trigonal ReSnPtS6 (P3m1, #156) was studied in rev-vdW-DF2, where its net magnetic moment equals 0.09 μB per atom. Within HSE06@PBE, monoclinic Ga3AsP2O12 (C2, #5) (+1.6% biaxial strain in the (001) plane) is found to have a calculated smallest direct gap of 5.883 eV. monoclinic Co2Fe5 (C2/m, #12) was studied in DFT (PBEsol), where its formation energy equals 0.00 eV per atom. ZrN (P-6m2) was studied in PET-OMat-S (machine-learned potential), where its formation energy equals -1.43 eV per atom. Experiment gives ZrN (cubic, Fm-3m) a formation enthalpy of -368.2 kJ/mol (298 K).